Relaxed structures from a DFT study of vanadium (V, which isn't a vacancy) on Ga's site in Ga2O3 (C2/m)

They can include metastable forms and reference structures, such as a clean host or a free molecule. Learned potentials proposed many of the starting structures, and made any amorphous part.

A periodic cell (Ga67O102V, charge +2), relaxed in HSE06:
170
Lattice="-3.3664 -4.563 -11.2802 -1.3865 -12.168 5.6401 -10.8923 6.084 -5.6401" pbc="T T T"
Ga -13.555 1.526 -15.267
O -13.093 -4.57 -13.467
O -13.087 -1.514 -13.491
O -13.077 1.539 -13.492
Ga -10.187 -3.04 -12.962
Ga -10.196 -0.004 -12.945
O -9.211 -1.52 -12.652
O -9.22 -4.566 -12.635
Ga -13.459 -6.084 -12.317
Ga -13.434 -3.028 -12.344
Ga -13.413 0.009 -12.336
O -5.409 -4.56 -11.65
O -11.538 -3.039 -11.662
O -11.536 -6.091 -11.592
O -11.538 0.005 -11.642
O -13.588 -7.59 -10.896
O -7.462 -6.082 -10.915
O -13.579 -4.588 -10.887
O -7.472 -3.052 -10.915
O -13.583 -1.529 -10.918
Ga -11.711 -10.677 -10.251
Ga -11.692 -7.678 -10.334
Ga -11.69 -4.501 -10.326
Ga -5.565 -6.079 -10.229
Ga -5.58 -3.043 -10.233
Ga -11.707 -1.506 -10.237
Ga -11.707 1.5 -10.22
O -9.827 -7.595 -9.881
O -3.65 -6.078 -9.913
O -9.825 -4.579 -9.879
O -9.801 -1.528 -9.907
O -9.797 1.52 -9.912
Ga -8.818 -9.124 -9.628
Ga -8.8 -6.088 -9.635
Ga -8.817 -3.05 -9.626
Ga -8.811 -0.005 -9.617
O -12.046 -12.175 -9.079
O -12.048 -9.122 -9.1
O -5.911 -7.591 -9.059
O -5.91 -4.562 -9.069
O -12.046 -3.057 -9.089
O -5.932 -1.527 -9.075
O -12.049 -0.01 -9.063
O -12.056 3.012 -9.048
O -12.069 -6.087 -8.934
O -8.365 -12.154 -7.843
O -8.405 -9.094 -7.839
O -8.389 -6.084 -7.84
O -8.407 -3.075 -7.834
O -8.366 -0.019 -7.838
Ga -5.458 -13.673 -7.269
Ga -5.456 -10.635 -7.288
Ga -11.658 -9.165 -7.327
Ga -5.402 -7.596 -7.301
V -11.587 -6.086 -7.318
Ga -5.408 -4.56 -7.307
Ga -11.663 -3.009 -7.315
Ga -5.479 -1.53 -7.303
Ga -11.594 -0.002 -7.285
Ga -11.588 3.031 -7.269
O -10.694 -7.521 -7.059
O -10.695 -4.651 -7.053
O -4.469 -12.156 -6.99
O -10.618 -10.627 -7.013
O -4.446 -9.128 -6.998
O -4.426 -6.075 -7.009
O -4.453 -3.026 -7.006
O -10.625 -1.546 -7
O -10.602 1.511 -6.997
O -10.606 4.563 -7.035
Ga -8.688 -13.684 -6.691
Ga -8.696 -10.639 -6.685
Ga -8.585 -7.598 -6.665
Ga -8.586 -4.571 -6.66
Ga -2.549 -3.037 -6.688
Ga -8.706 -1.531 -6.676
Ga -8.692 1.513 -6.688
O -12.859 -6.084 -6.18
O -6.81 -13.683 -5.994
O -6.809 -10.625 -6.003
O -12.936 -9.103 -5.995
O -6.753 -7.591 -6.001
O -6.753 -4.573 -6.003
O -6.814 -1.546 -5.999
O -6.812 1.515 -6.006
O -8.859 -12.155 -5.279
O -8.857 -9.083 -5.295
O -8.848 -6.083 -5.296
O -2.691 -4.549 -5.277
O -8.858 -3.083 -5.284
O -2.672 -1.479 -5.272
O -8.857 -0.02 -5.27
O -8.851 3.044 -5.286
Ga -6.976 -12.168 -4.588
Ga -6.945 -9.129 -4.586
Ga -6.917 -6.087 -4.575
Ga -6.939 -3.037 -4.585
Ga -6.968 -0.007 -4.594
Ga -6.961 3.033 -4.602
Ga -13.108 -7.667 -4.527
O -5.047 -15.21 -4.279
O -5.057 -12.166 -4.265
O -5.034 -9.123 -4.266
O -11.187 -7.606 -4.329
O -5.014 -6.085 -4.261
O -11.188 -4.558 -4.318
O -5.024 -3.038 -4.268
O -11.188 -1.52 -4.255
O -5.048 -0.004 -4.276
O -11.183 1.524 -4.252
Ga -4.071 -13.689 -3.98
Ga -4.064 -10.648 -3.978
Ga -10.195 -9.127 -3.986
Ga -4.031 -7.609 -3.975
Ga -10.203 -6.084 -3.993
Ga -4.033 -4.56 -3.975
Ga -10.196 -3.038 -3.975
Ga -4.048 -1.513 -3.979
Ga -10.195 0.002 -3.966
Ga -10.189 3.046 -3.985
O -7.315 -10.64 -3.441
O -7.289 -7.604 -3.44
O -7.281 -4.565 -3.445
O -7.301 -1.53 -3.426
O -7.299 1.516 -3.444
O -3.609 -13.678 -2.203
O -3.613 -10.653 -2.197
O -9.744 -9.13 -2.215
O -3.571 -7.617 -2.198
O -9.75 -6.091 -2.225
O -3.591 -4.563 -2.196
O -9.744 -3.042 -2.195
O -3.586 -1.517 -2.205
O -3.592 1.521 -2.21
Ga -6.867 -10.639 -1.666
Ga -6.834 -7.609 -1.662
Ga -6.811 -4.572 -1.677
Ga -6.832 -1.524 -1.655
O -5.893 -12.168 -1.371
O -5.854 -9.135 -1.369
O -5.838 -6.093 -1.374
O -11.996 -4.556 -1.39
O -5.85 -3.043 -1.351
Ga -4.014 -12.166 -1.066
Ga -10.077 -7.615 -1.055
Ga -10.086 -4.58 -1.066
Ga -3.949 -9.125 -1.042
Ga -3.927 -6.086 -1.044
Ga -3.927 -3.041 -1.045
Ga -3.931 0.003 -1.048
O -8.185 -7.607 -0.373
O -8.178 -4.575 -0.394
O -2.051 -9.147 -0.346
O -2.046 -6.085 -0.349
O -2.044 -3.04 -0.347
O -10.233 -6.076 0.348
O -4.066 -10.685 0.369
O -4.094 -7.614 0.367
O -4.101 -4.555 0.373
Ga -2.221 -10.575 1.115
Ga -2.212 -7.569 1.065
Ga -2.208 -4.548 1.062
O -6.427 -9.132 1.36
O -6.436 -6.082 1.365
Ga -5.447 -10.653 1.656
Ga -5.447 -7.605 1.659
O -2.49 -12.164 2.163
O -2.558 -9.087 2.235
O -2.556 -6.063 2.221
Ga -2.087 -12.167 3.976

A periodic cell (Ga67O102V, charge +1, net moment 1 μB), relaxed in HSE06:
170
Lattice="-3.3664 -4.563 -11.2802 -1.3865 -12.168 5.6401 -10.8923 6.084 -5.6401" pbc="T T T"
Ga -13.562 1.52 -15.26
O -13.108 -4.561 -13.479
O -13.105 -1.52 -13.484
O -13.102 1.523 -13.485
Ga -10.2 -3.042 -12.938
Ga -10.201 -0.005 -12.941
O -9.215 -4.564 -12.642
O -9.21 -1.521 -12.65
Ga -13.445 -6.08 -12.322
Ga -13.435 -3.04 -12.324
Ga -13.433 0 -12.327
O -11.548 -6.083 -11.635
O -5.41 -4.567 -11.645
O -11.545 -3.044 -11.639
O -11.543 0.003 -11.645
O -13.606 -7.604 -10.91
O -7.458 -6.09 -10.926
O -13.601 -4.566 -10.909
O -7.462 -3.046 -10.918
O -13.599 -1.522 -10.916
Ga -11.707 -10.646 -10.236
Ga -11.718 -7.604 -10.244
Ga -5.566 -6.087 -10.246
Ga -11.709 -4.563 -10.232
Ga -5.578 -3.052 -10.231
Ga -11.707 -1.524 -10.231
Ga -11.71 1.516 -10.229
O -9.801 -7.605 -9.904
O -3.658 -6.086 -9.907
O -9.79 -4.567 -9.89
O -9.792 -1.524 -9.907
O -9.79 1.522 -9.919
Ga -8.808 -9.122 -9.661
Ga -8.807 -6.089 -9.66
Ga -8.801 -3.041 -9.618
Ga -8.811 -0.002 -9.614
O -12.039 -12.163 -9.077
O -12.026 -9.115 -9.065
O -5.925 -7.607 -9.085
O -12.028 -6.096 -9.063
O -5.927 -4.577 -9.073
O -12.042 -3.047 -9.072
O -5.918 -1.531 -9.072
O -12.041 -0.003 -9.074
O -12.04 3.04 -9.077
O -8.349 -12.162 -7.844
O -8.401 -9.067 -7.838
O -8.401 -6.143 -7.836
O -8.349 -3.049 -7.839
O -8.346 0.002 -7.842
Ga -5.454 -13.688 -7.299
Ga -5.449 -10.646 -7.304
Ga -11.603 -9.143 -7.295
Ga -5.432 -7.605 -7.325
Ga -11.603 -6.068 -7.293
Ga -5.451 -4.565 -7.302
Ga -11.589 -3.038 -7.298
Ga -5.457 -1.526 -7.297
Ga -11.585 0 -7.298
Ga -11.583 3.043 -7.301
O -4.468 -12.165 -7.007
O -10.593 -10.644 -7.015
O -4.467 -9.124 -7.003
O -10.546 -7.606 -6.973
O -4.466 -6.087 -7.004
O -10.595 -4.566 -7.011
O -4.469 -3.047 -7.008
O -10.598 -1.522 -7.006
O -10.596 1.522 -7.011
O -10.597 4.566 -7.014
Ga -8.684 -13.698 -6.691
Ga -8.694 -10.678 -6.662
V -8.7 -7.605 -6.708
Ga -8.697 -4.533 -6.659
Ga -2.553 -3.042 -6.688
Ga -8.686 -1.513 -6.684
Ga -8.684 1.524 -6.684
O -6.861 -7.605 -6.073
O -6.8 -13.686 -6.003
O -6.81 -10.624 -6.014
O -12.929 -9.117 -6.006
O -12.93 -6.096 -6.006
O -6.81 -4.587 -6.012
O -6.801 -1.528 -5.999
O -6.797 1.522 -6.001
O -8.85 -12.166 -5.273
O -8.86 -9.116 -5.3
O -8.862 -6.094 -5.299
O -2.706 -4.562 -5.279
O -8.852 -3.044 -5.267
O -2.711 -1.524 -5.278
O -8.849 0.001 -5.273
O -8.845 3.047 -5.277
Ga -6.962 -12.185 -4.586
Ga -6.959 -9.152 -4.58
Ga -13.105 -7.605 -4.586
Ga -6.959 -6.062 -4.581
Ga -6.962 -3.028 -4.585
Ga -6.961 0.006 -4.588
Ga -6.954 3.044 -4.594
O -5.052 -15.215 -4.268
O -5.053 -12.168 -4.272
O -5.052 -9.125 -4.285
O -11.18 -7.604 -4.285
O -5.051 -6.09 -4.286
O -11.181 -4.561 -4.276
O -5.05 -3.048 -4.273
O -11.188 -1.516 -4.265
O -5.046 -0.001 -4.272
O -11.183 1.524 -4.266
Ga -4.066 -13.691 -3.98
Ga -4.061 -10.649 -3.983
Ga -10.202 -9.124 -3.974
Ga -4.055 -7.608 -3.986
Ga -10.204 -6.082 -3.972
Ga -4.058 -4.568 -3.991
Ga -10.202 -3.036 -3.97
Ga -4.062 -1.524 -3.987
Ga -10.194 0.003 -3.977
Ga -10.189 3.042 -3.981
O -7.292 -7.606 -3.464
O -7.308 -10.656 -3.436
O -7.307 -4.557 -3.435
O -7.299 -1.516 -3.429
O -7.294 1.526 -3.432
O -3.601 -13.691 -2.207
O -3.599 -10.652 -2.209
O -9.728 -9.122 -2.208
O -3.6 -7.61 -2.212
O -9.73 -6.081 -2.206
O -3.601 -4.57 -2.216
O -9.739 -3.039 -2.197
O -3.598 -1.523 -2.214
O -3.594 1.519 -2.21
Ga -6.842 -10.651 -1.657
Ga -6.841 -7.607 -1.673
Ga -6.84 -4.561 -1.658
Ga -6.838 -1.519 -1.656
O -5.855 -12.172 -1.374
O -5.853 -9.128 -1.388
O -5.854 -6.086 -1.381
O -11.99 -4.561 -1.371
O -5.851 -3.043 -1.367
Ga -3.935 -9.13 -1.051
Ga -3.934 -6.091 -1.058
Ga -3.929 -3.046 -1.066
Ga -3.932 -0.001 -1.057
Ga -3.941 -12.171 -1.049
Ga -10.07 -7.603 -1.043
Ga -10.078 -4.561 -1.043
O -2.043 -9.13 -0.365
O -8.178 -7.6 -0.369
O -2.043 -6.084 -0.367
O -8.182 -4.561 -0.358
O -2.041 -3.045 -0.371
O -4.094 -10.653 0.358
O -4.096 -7.606 0.357
O -10.232 -6.078 0.368
O -4.093 -4.563 0.351
Ga -2.209 -10.641 1.05
Ga -2.209 -7.601 1.046
Ga -2.198 -4.565 1.033
O -6.425 -9.126 1.365
O -6.422 -6.081 1.381
Ga -5.442 -10.65 1.654
Ga -5.436 -7.608 1.657
O -2.537 -12.166 2.204
O -2.545 -9.122 2.205
O -2.559 -6.074 2.205
Ga -2.083 -12.167 3.981

A periodic cell (Ga67O102V, net moment 2 μB), relaxed in HSE06:
170
Lattice="-3.3664 -4.563 -11.2802 -1.3865 -12.168 5.6401 -10.8923 6.084 -5.6401" pbc="T T T"
Ga -13.561 1.52 -15.259
O -13.106 -4.563 -13.486
O -13.107 -1.521 -13.484
O -13.103 1.521 -13.483
Ga -10.205 -3.044 -12.941
Ga -10.206 -0.004 -12.941
O -9.216 -4.564 -12.653
O -9.218 -1.524 -12.651
Ga -13.441 -6.085 -12.328
Ga -13.442 -3.042 -12.327
Ga -13.441 0 -12.326
O -11.55 -6.085 -11.647
O -5.41 -4.563 -11.644
O -11.552 -3.042 -11.646
O -11.551 -0.001 -11.644
O -13.602 -7.606 -10.917
O -7.462 -6.084 -10.919
O -13.603 -4.564 -10.917
O -7.463 -3.044 -10.916
O -13.604 -1.521 -10.916
Ga -11.713 -10.65 -10.236
Ga -11.711 -7.606 -10.239
Ga -5.572 -6.084 -10.232
Ga -11.713 -4.561 -10.237
Ga -5.571 -3.043 -10.235
Ga -11.713 -1.521 -10.234
Ga -11.713 1.52 -10.232
O -9.797 -7.606 -9.909
O -3.657 -6.084 -9.909
O -9.801 -4.56 -9.918
O -9.799 -1.521 -9.911
O -9.8 1.518 -9.909
Ga -8.811 -9.131 -9.628
Ga -8.811 -6.08 -9.628
Ga -8.811 -3.042 -9.622
Ga -8.809 -0.002 -9.621
O -12.051 -12.17 -9.076
O -12.05 -9.127 -9.079
O -5.908 -7.605 -9.071
O -12.05 -6.084 -9.08
O -5.905 -4.562 -9.076
O -12.051 -3.041 -9.077
O -5.907 -1.522 -9.076
O -12.051 0 -9.075
O -12.045 3.043 -9.074
O -8.349 -9.146 -7.859
O -8.349 -6.065 -7.859
O -8.353 -12.176 -7.845
O -8.353 -3.036 -7.847
O -8.353 0.001 -7.846
Ga -5.451 -13.69 -7.3
Ga -5.451 -10.649 -7.3
Ga -11.605 -9.135 -7.304
Ga -5.449 -7.605 -7.295
Ga -11.605 -6.076 -7.304
Ga -5.451 -4.562 -7.3
Ga -11.593 -3.04 -7.301
Ga -5.452 -1.521 -7.301
Ga -11.593 0.001 -7.3
Ga -11.591 3.042 -7.298
O -4.463 -12.169 -7.011
O -10.607 -10.649 -7.014
O -4.465 -9.127 -7.008
O -10.621 -7.605 -7.013
O -4.464 -6.083 -7.008
O -10.607 -4.562 -7.015
O -4.463 -3.041 -7.011
O -10.605 -1.52 -7.011
O -10.604 1.521 -7.01
O -10.602 4.563 -7.011
Ga -8.689 -13.693 -6.684
Ga -8.688 -10.655 -6.689
V -8.705 -7.606 -6.663
Ga -8.688 -4.557 -6.691
Ga -2.551 -3.042 -6.684
Ga -8.69 -1.518 -6.686
Ga -8.689 1.52 -6.685
O -6.796 -13.692 -6.004
O -6.794 -10.652 -6.003
O -12.939 -9.127 -6.001
O -6.787 -7.606 -5.987
O -12.939 -6.083 -6.001
O -6.794 -4.559 -6.004
O -6.797 -1.519 -6.005
O -6.797 1.52 -6.004
O -8.85 -12.175 -5.276
O -8.849 -9.158 -5.27
O -8.849 -6.053 -5.271
O -2.711 -4.562 -5.275
O -8.85 -3.036 -5.278
O -2.709 -1.521 -5.274
O -8.851 0.001 -5.276
O -8.851 3.041 -5.275
Ga -6.957 -12.17 -4.595
Ga -6.955 -9.133 -4.588
Ga -13.095 -7.605 -4.592
Ga -6.955 -6.078 -4.589
Ga -6.958 -3.04 -4.597
Ga -6.959 0 -4.595
Ga -6.96 3.04 -4.594
O -5.042 -15.21 -4.269
O -5.041 -12.17 -4.268
O -5.041 -9.128 -4.264
O -11.174 -7.605 -4.276
O -5.042 -6.083 -4.265
O -11.186 -4.56 -4.27
O -5.043 -3.041 -4.27
O -11.184 -1.52 -4.271
O -5.044 0 -4.27
O -11.184 1.522 -4.269
Ga -4.053 -13.69 -3.979
Ga -4.053 -10.649 -3.978
Ga -10.195 -9.133 -3.977
Ga -4.055 -7.605 -3.979
Ga -10.195 -6.078 -3.977
Ga -4.056 -4.562 -3.979
Ga -10.195 -3.04 -3.982
Ga -4.056 -1.52 -3.98
Ga -10.197 0.001 -3.981
Ga -10.196 3.042 -3.98
O -7.291 -10.652 -3.432
O -7.301 -7.605 -3.436
O -7.292 -4.559 -3.434
O -7.295 -1.521 -3.437
O -7.297 1.52 -3.436
O -3.596 -13.69 -2.203
O -3.596 -10.649 -2.202
O -9.739 -9.127 -2.202
O -3.598 -7.605 -2.203
O -9.739 -6.084 -2.203
O -3.596 -4.562 -2.205
O -9.738 -3.042 -2.206
O -3.596 -1.522 -2.206
O -3.598 1.519 -2.204
Ga -6.837 -10.648 -1.657
Ga -6.839 -7.605 -1.661
Ga -6.836 -4.562 -1.659
Ga -6.838 -1.522 -1.662
O -5.849 -12.169 -1.368
O -5.85 -9.125 -1.37
O -5.85 -6.084 -1.373
O -11.989 -4.563 -1.37
O -5.849 -3.041 -1.369
Ga -3.937 -12.169 -1.043
Ga -3.935 -9.126 -1.045
Ga -10.075 -7.606 -1.045
Ga -3.935 -6.084 -1.047
Ga -10.075 -4.562 -1.046
Ga -3.934 -3.042 -1.047
Ga -3.934 -0.002 -1.046
O -2.045 -9.125 -0.364
O -8.185 -7.607 -0.365
O -2.045 -6.084 -0.364
O -8.183 -4.563 -0.365
O -2.043 -3.042 -0.362
O -4.098 -10.647 0.366
O -4.098 -7.605 0.365
O -10.237 -6.085 0.364
O -4.096 -4.563 0.361
Ga -2.207 -10.645 1.048
Ga -2.206 -7.605 1.046
Ga -2.207 -4.563 1.048
O -6.432 -9.128 1.37
O -6.434 -6.089 1.363
Ga -5.444 -10.647 1.661
Ga -5.444 -7.607 1.66
O -2.538 -12.169 2.205
O -2.543 -9.125 2.205
O -2.54 -6.084 2.205
Ga -2.084 -12.168 3.982

A periodic cell (Ga67O102V, charge +2), relaxed in DD-r2SCAN (26.5% exact exchange):
170
Lattice="-3.3153 -4.5262 -11.2031 -1.3831 -12.0698 5.6015 -10.7797 6.0349 -5.6015" pbc="T T T"
Ga -13.398 1.513 -15.162
O -12.94 -4.533 -13.376
O -12.935 -1.502 -13.4
O -12.923 1.527 -13.4
Ga -10.076 -3.017 -12.875
Ga -10.084 -0.006 -12.858
O -9.112 -4.531 -12.553
O -9.102 -1.51 -12.57
Ga -13.286 -3.003 -12.259
Ga -13.267 0.009 -12.252
Ga -13.309 -6.034 -12.233
O -5.338 -4.524 -11.568
O -11.409 -3.014 -11.579
O -11.408 0.005 -11.56
O -11.407 -6.042 -11.51
O -13.445 -7.529 -10.824
O -7.376 -6.034 -10.847
O -13.436 -4.55 -10.816
O -7.387 -3.027 -10.847
O -13.441 -1.516 -10.848
Ga -11.566 -7.615 -10.262
Ga -11.564 -4.466 -10.255
Ga -11.586 -10.591 -10.182
Ga -5.498 -6.031 -10.162
Ga -5.513 -3.02 -10.165
Ga -11.582 -1.494 -10.169
Ga -11.583 1.489 -10.151
O -9.719 -7.534 -9.811
O -3.603 -6.03 -9.842
O -9.717 -4.542 -9.81
O -9.695 -1.515 -9.838
O -9.691 1.509 -9.842
Ga -8.715 -9.051 -9.564
Ga -8.695 -6.039 -9.57
Ga -8.713 -3.025 -9.561
Ga -8.708 -0.004 -9.552
O -11.926 -12.076 -9.017
O -11.925 -9.047 -9.037
O -5.851 -7.53 -8.998
O -5.85 -4.525 -9.008
O -11.924 -3.033 -9.027
O -5.872 -1.515 -9.014
O -11.93 -0.01 -9.002
O -11.936 2.989 -8.987
O -11.947 -6.038 -8.877
O -8.266 -12.057 -7.792
O -8.307 -9.023 -7.788
O -8.294 -6.035 -7.788
O -8.309 -3.048 -7.783
O -8.266 -0.018 -7.787
Ga -11.541 -9.094 -7.277
Ga -5.347 -7.535 -7.252
V -11.467 -6.037 -7.267
Ga -5.353 -4.523 -7.258
Ga -11.546 -2.982 -7.266
Ga -5.423 -1.517 -7.255
Ga -5.4 -13.563 -7.222
Ga -5.398 -10.55 -7.24
Ga -11.479 0 -7.237
Ga -11.472 3.008 -7.221
O -10.505 -10.544 -6.968
O -4.392 -9.055 -6.954
O -10.575 -7.465 -7.011
O -4.373 -6.026 -6.965
O -10.576 -4.609 -7.005
O -4.399 -3.001 -6.962
O -10.512 -1.531 -6.956
O -10.49 1.5 -6.953
O -10.493 4.527 -6.99
O -4.415 -12.058 -6.945
Ga -8.594 -13.575 -6.647
Ga -8.603 -10.555 -6.641
Ga -8.499 -7.538 -6.621
Ga -8.501 -4.533 -6.616
Ga -2.514 -3.012 -6.642
Ga -8.612 -1.518 -6.632
Ga -8.599 1.501 -6.642
O -12.727 -6.035 -6.126
O -6.735 -13.573 -5.951
O -6.734 -10.54 -5.96
O -12.802 -9.03 -5.951
O -6.681 -7.53 -5.959
O -6.681 -4.536 -5.96
O -6.739 -1.534 -5.956
O -6.737 1.502 -5.962
O -8.771 -9.01 -5.264
O -8.762 -6.034 -5.265
O -8.772 -3.058 -5.253
O -8.763 3.02 -5.254
O -8.771 -12.057 -5.248
O -2.662 -4.512 -5.246
O -2.643 -1.467 -5.241
O -8.77 -0.019 -5.239
Ga -6.906 -12.07 -4.559
Ga -6.877 -9.055 -4.558
Ga -6.871 -3.014 -4.557
Ga -6.898 -0.008 -4.565
Ga -6.89 3.008 -4.572
Ga -12.979 -7.604 -4.498
Ga -6.85 -6.039 -4.548
O -11.077 -7.544 -4.296
O -11.077 -4.523 -4.285
O -4.996 -15.088 -4.247
O -5.007 -12.068 -4.234
O -4.985 -9.049 -4.236
O -4.965 -6.037 -4.231
O -4.975 -3.015 -4.239
O -11.079 -1.508 -4.224
O -4.998 -0.005 -4.247
O -11.075 1.511 -4.221
Ga -4.024 -13.579 -3.953
Ga -4.018 -10.562 -3.952
Ga -10.088 -9.053 -3.959
Ga -10.094 -6.035 -3.963
Ga -4.001 -1.502 -3.954
Ga -10.083 3.021 -3.958
Ga -3.985 -7.548 -3.949
Ga -3.986 -4.524 -3.949
Ga -10.089 -3.014 -3.947
Ga -10.089 0.002 -3.939
O -7.251 -10.554 -3.419
O -7.226 -7.542 -3.418
O -7.219 -4.529 -3.423
O -7.238 -1.518 -3.404
O -7.234 1.503 -3.421
O -3.563 -13.567 -2.19
O -3.566 -10.568 -2.185
O -9.641 -9.056 -2.2
O -3.526 -7.556 -2.184
O -9.647 -6.041 -2.208
O -3.548 -4.527 -2.183
O -9.641 -3.018 -2.18
O -3.542 -1.506 -2.193
O -3.548 1.507 -2.198
Ga -6.807 -10.554 -1.657
Ga -6.774 -7.548 -1.652
Ga -6.752 -4.536 -1.667
Ga -6.773 -1.513 -1.646
O -5.834 -12.07 -1.367
O -5.796 -9.062 -1.365
O -5.78 -6.046 -1.369
O -11.879 -4.519 -1.383
O -5.794 -3.019 -1.347
Ga -3.974 -12.068 -1.059
Ga -9.989 -4.542 -1.057
Ga -3.91 -9.052 -1.036
Ga -9.981 -7.553 -1.047
Ga -3.889 -6.038 -1.038
Ga -3.889 -3.018 -1.04
Ga -3.893 0.002 -1.043
O -8.107 -7.546 -0.368
O -8.1 -4.538 -0.387
O -2.029 -9.073 -0.341
O -2.025 -6.036 -0.344
O -2.024 -3.016 -0.342
O -10.141 -6.027 0.344
O -4.033 -10.599 0.361
O -4.06 -7.554 0.36
O -4.067 -4.519 0.364
Ga -2.204 -10.491 1.105
Ga -2.196 -7.509 1.057
Ga -2.193 -4.512 1.053
O -6.373 -9.059 1.351
O -6.381 -6.034 1.357
Ga -5.396 -10.568 1.643
Ga -5.395 -7.545 1.646
O -2.48 -12.066 2.149
O -2.546 -9.015 2.218
O -2.546 -6.015 2.205
Ga -2.081 -12.068 3.947

A periodic cell (Ga67O102V, charge +1, net moment 1 μB), relaxed in DD-r2SCAN (26.5% exact exchange):
170
Lattice="-3.3153 -4.5262 -11.2031 -1.3831 -12.0698 5.6015 -10.7797 6.0349 -5.6015" pbc="T T T"
Ga -13.403 1.509 -15.154
O -12.952 -4.524 -13.387
O -12.95 -1.507 -13.391
O -12.946 1.512 -13.392
Ga -10.087 -0.004 -12.852
Ga -10.087 -3.017 -12.849
O -9.104 -4.527 -12.559
O -9.099 -1.509 -12.565
Ga -13.294 -6.031 -12.237
Ga -13.285 -3.016 -12.238
Ga -13.283 0.002 -12.241
O -11.416 -6.034 -11.552
O -5.337 -4.53 -11.56
O -11.413 -3.019 -11.556
O -11.412 0.004 -11.56
O -7.372 -6.04 -10.854
O -13.461 -7.542 -10.838
O -13.455 -4.528 -10.838
O -7.375 -3.021 -10.847
O -13.453 -1.508 -10.844
Ga -11.581 -10.56 -10.166
Ga -11.59 -7.542 -10.174
Ga -5.498 -6.037 -10.175
Ga -11.582 -4.525 -10.162
Ga -5.509 -3.026 -10.161
Ga -11.581 -1.511 -10.161
Ga -11.584 1.505 -10.159
O -9.693 -7.543 -9.831
O -3.609 -6.036 -9.835
O -9.683 -4.528 -9.821
O -9.685 -1.51 -9.836
O -9.683 1.511 -9.847
Ga -8.703 -9.049 -9.592
Ga -8.704 -6.037 -9.591
Ga -8.697 -3.015 -9.553
Ga -8.705 -0.001 -9.548
O -11.919 -12.064 -9.013
O -11.906 -9.041 -9.004
O -5.862 -7.545 -9.02
O -11.907 -6.045 -9.002
O -5.864 -4.54 -9.009
O -11.921 -3.021 -9.009
O -5.854 -1.518 -9.01
O -11.92 -0.002 -9.011
O -11.919 3.016 -9.013
O -8.249 -12.065 -7.792
O -8.297 -9.001 -7.785
O -8.297 -6.085 -7.784
O -8.249 -3.022 -7.786
O -8.246 0.003 -7.789
Ga -5.39 -10.561 -7.253
Ga -5.371 -7.543 -7.273
Ga -5.392 -4.527 -7.252
Ga -5.394 -13.577 -7.249
Ga -11.488 -9.07 -7.246
Ga -11.489 -6.017 -7.245
Ga -11.473 -3.012 -7.247
Ga -5.398 -1.512 -7.248
Ga -11.468 0.001 -7.247
Ga -11.466 3.019 -7.249
O -4.411 -12.067 -6.96
O -10.48 -10.558 -6.969
O -4.41 -9.05 -6.956
O -4.409 -6.036 -6.958
O -10.482 -4.529 -6.965
O -4.412 -3.021 -6.962
O -10.484 -1.509 -6.96
O -10.482 1.51 -6.965
O -10.483 4.529 -6.968
O -10.44 -7.543 -6.929
V -8.607 -7.543 -6.657
Ga -8.589 -13.588 -6.644
Ga -8.599 -10.592 -6.62
Ga -8.601 -4.495 -6.616
Ga -2.516 -3.016 -6.64
Ga -8.592 -1.499 -6.637
Ga -8.589 1.512 -6.636
O -6.723 -13.575 -5.958
O -6.732 -10.539 -5.968
O -12.795 -9.043 -5.959
O -6.779 -7.543 -6.023
O -12.796 -6.045 -5.959
O -6.733 -4.549 -5.966
O -6.724 -1.514 -5.955
O -6.72 1.51 -5.956
O -8.77 -9.042 -5.264
O -8.771 -6.044 -5.263
O -8.759 -12.067 -5.24
O -2.674 -4.525 -5.245
O -8.762 -3.019 -5.235
O -2.679 -1.511 -5.244
O -8.759 0.002 -5.24
O -8.755 3.023 -5.244
Ga -6.89 -12.086 -4.556
Ga -12.975 -7.543 -4.554
Ga -6.89 -3.004 -4.555
Ga -6.889 0.006 -4.557
Ga -6.882 3.019 -4.562
Ga -6.886 -9.077 -4.547
Ga -6.886 -6.013 -4.548
O -4.998 -9.051 -4.252
O -11.069 -7.541 -4.252
O -4.997 -6.041 -4.253
O -4.999 -15.091 -4.235
O -4.999 -12.068 -4.239
O -11.07 -4.523 -4.243
O -4.997 -3.023 -4.241
O -11.077 -1.503 -4.232
O -4.994 -0.001 -4.239
O -11.073 1.512 -4.232
Ga -4.016 -13.58 -3.952
Ga -4.01 -10.562 -3.954
Ga -4.003 -7.546 -3.957
Ga -4.007 -4.53 -3.962
Ga -4.012 -1.512 -3.959
Ga -10.081 3.018 -3.953
Ga -10.094 -9.05 -3.943
Ga -10.097 -6.031 -3.942
Ga -10.094 -3.01 -3.942
Ga -10.086 0.003 -3.948
O -7.241 -10.569 -3.411
O -7.225 -7.544 -3.438
O -7.24 -4.52 -3.41
O -7.233 -1.504 -3.406
O -7.228 1.514 -3.407
O -3.555 -13.579 -2.191
O -3.552 -10.565 -2.193
O -9.624 -9.048 -2.191
O -3.554 -7.548 -2.196
O -9.626 -6.032 -2.189
O -3.555 -4.533 -2.2
O -9.634 -3.014 -2.183
O -3.552 -1.511 -2.198
O -3.548 1.506 -2.195
Ga -6.778 -7.545 -1.66
Ga -6.779 -10.565 -1.645
Ga -6.778 -4.524 -1.647
Ga -6.776 -1.507 -1.646
O -5.795 -12.073 -1.367
O -5.793 -9.053 -1.38
O -5.794 -6.036 -1.374
O -11.872 -4.524 -1.363
O -5.791 -3.017 -1.36
Ga -3.889 -3.021 -1.056
Ga -3.901 -12.072 -1.04
Ga -3.895 -9.056 -1.042
Ga -9.972 -7.541 -1.033
Ga -3.893 -6.041 -1.049
Ga -9.979 -4.524 -1.034
Ga -3.891 -0.001 -1.048
O -2.021 -9.056 -0.358
O -8.098 -7.538 -0.361
O -2.021 -6.035 -0.359
O -8.101 -4.524 -0.351
O -2.019 -3.019 -0.363
O -4.058 -4.526 0.346
O -4.059 -10.566 0.353
O -4.061 -7.544 0.352
O -10.139 -6.029 0.363
Ga -2.191 -10.555 1.043
Ga -2.191 -7.539 1.039
Ga -2.182 -4.527 1.027
O -6.369 -9.053 1.359
O -6.366 -6.033 1.374
Ga -5.389 -10.565 1.645
Ga -5.383 -7.548 1.646
O -2.525 -12.067 2.19
O -2.532 -9.047 2.191
O -2.547 -6.025 2.192
Ga -2.075 -12.068 3.955
